{"formula": "unsupported (100) nanosheet comprising 8 cationic layers of t-ZrO2 (P42/nmc)", "case": "indexed on a 3.6 × 3.6 × 5.2 Å cell, with 3 NH3 taken up on each face per 37 Å² cell", "xc": "r²SCAN+rVV10", "remark": "not checked against measurements", "change from the bulk in the spacing between cation layers 1 and 2 (counted from the surface, mean of both faces) [%]": -15.1, "change from the bulk in the spacing between cation layers 2 and 3 (counted from the surface, mean of both faces) [%]": 10.9, "change from the bulk in the spacing between cation layers 3 and 4 (counted from the surface, mean of both faces) [%]": -6.2, "change from the bulk in the spacing between cation layers 4 and 5 (counted from the surface, mean of both faces) [%]": 5.7}
{"formula": "slab model of the monoclinic HfO2 (-111) surface (P21/c, free-standing, 5 cation layers)", "case": "with 1 HF taken up on each face per 44 Å² cell", "xc": "r²SCAN+rVV10", "remark": "not checked against measurements; sensitive to the arrangement of H", "change from the bulk in the spacing between cation layers 1 and 2 (counted from the face with the higher vacuum level) [%]": 0.2, "change from the bulk in the spacing between cation layers 2 and 3 (counted from the face with the higher vacuum level) [%]": 0.4, "change from the bulk in the spacing between cation layers 3 and 4 (counted from the face with the higher vacuum level) [%]": 0.2, "change from the bulk in the spacing between cation layers 4 and 5 (counted from the face with the higher vacuum level) [%]": -0.5}
{"formula": "unsupported 8-cation-layer (110) slab cleaved from ferroelectric o-Hf0.5Zr0.5O2 (Pca21)", "case": "polar axis c, Hf and Zr in alternate planes, with 3 × (O replaced by NH) on each face per 37 Å² cell", "xc": "r²SCAN+rVV10", "remark": "not checked against measurements", "change from the bulk in the spacing between cation layers 1 and 2 (counted from the surface, mean of both faces) [%]": -5.8, "change from the bulk in the spacing between cation layers 2 and 3 (counted from the surface, mean of both faces) [%]": -0.8, "change from the bulk in the spacing between cation layers 3 and 4 (counted from the surface, mean of both faces) [%]": 2.3, "change from the bulk in the spacing between cation layers 4 and 5 (counted from the surface, mean of both faces) [%]": -0.9}